Q: What does DFT-PBEsol give for Ga₂Al₃P₃As₂ [R3m]?
A: The lowest zone-center optical phonon frequency (negative if imaginary) is 49.23 cm⁻¹.

Task: estimate the DFT-PBEsol result for Ca₃Al₃Si₂NbO₁₄ [P321].
Answer: compression modulus 109 GPa

Task: estimate the r²SCAN+D3(BJ) result for AsSe₄SF [P1].
Answer: formation energy per atom -0.4 eV atom⁻¹

Q: What does DFT (r2SCAN) give for ScGaAl₂N₄ [Cmmm] (under uniaxial strain of -1.5% in the [100] direction)?
A: The lowest zone-center optical phonon frequency (negative if imaginary) is 194.1 cm⁻¹.

Q: What does PET-OMat-S (machine-learned potential) give for LuSc₂S₄ [C2/m]?
A: The lowest zone-center optical phonon frequency (negative if imaginary) is 109.0 cm⁻¹.

Task: estimate the DFT-PBEsol result for Ru₂GeSb [Pmc2₁].
Answer: room-temperature resistivity 91 micro-ohm cm

Task: estimate the HSE06+D3(BJ) result for Al₄Se₃S [Cm] (remark: without LO-TO splitting).
Answer: ω_max(Γ) 489 cm⁻¹

Task: estimate the DFT (r2SCAN) result for OsPdAs [F4̄3m].
Answer: volume 16 Å³ per atom